{"formula": "La2Bi4O8BrCl", "sg": "I4/mmm", "xc": "r2SCAN", "calculated band gap [eV]": 1.59}